DFT results

formula, space group, case, functional, remark, E_form [eV atom⁻¹]
Sb2S3, P21/m, "sheet, 1 layer", rVV10, -, -0.21
CoPbO₆At, P312, -, PBEsol, -, -0.78
Al₂InGaTe₂Se₂, Pm, -, rev-vdW-DF2, -, -0.45
PdCo₃SiGe₃, Cm, -, HSE06, doubtful: it includes the strain energy of another functional's geometry, -0.06
AgInS₂O₈, C2/m, -, GAM, -, -1.24
Co₆HfTi₂Si₆, Fmmm, -, PBEsol, -, -0.74
NaLi2LaP2, P-3m1, -, r²SCAN, -, -1.09
Hg2SnGeP4, I-4, -, MACE-MPA-0+D3(BJ) (machine-learned potential), -, 0.05
SrLa₄Ag₅, P4/mmm, -, r²SCAN, -, -0.26
Mo₂VSnS₈, Imm2, -, HSE06+D3(BJ), doubtful: it includes the strain energy of another functional's geometry, -0.78
BaTlAs, P3m1, -, r²SCAN, -, -0.87
Ti₄Mn₄Co₄SnGe₃, P4̄3m, -, MACE-MPA-0 (machine-learned potential), -, -0.36
La₃Ni₇Cu₂, C2/m, -, HSE06, doubtful: it includes the strain energy of another functional's geometry, -0.23
CdZnPb2As4, I-4, -, PBEsol, -, 0.05
LaZn₃Al, I4mm, -, r²SCAN-L, doubtful: it includes the strain energy of another functional's geometry, -0.42
Pb4O2SBr2, C2/m, -, mBEEF, doubtful: it includes the strain energy of another functional's geometry, -1.08